At the HSE06 ΔSCF on r²SCAN geometries level, an O atom (neighbours Ga at 1.84 Å (which has 4 O), Zn at 1.94 Å (4 O), In at 2.14 Å (6 O); 3.08 Å from the defect) at an O vacancy (charge +2; the missing O was bonded to 1 Ga and 2 Zn; nearest metals Ga at 2.0 Å, Zn at 2.1 Å, Zn at 2.7 Å, Ga at 3.1 Å and Ga at 3.1 Å) in amorphous InGaZnO4 (cooled at 3 K/ps) (remark: not checked against measurements; a learned potential made the glass; the structure isn't a minimum in HSE06; includes a lasting rearrangement of the glass; without the cell's charged background, about 0.2 eV higher per unit of positive charge) shows a ΔEB(O 1s) with respect to the pristine-film O average of -0.27 eV.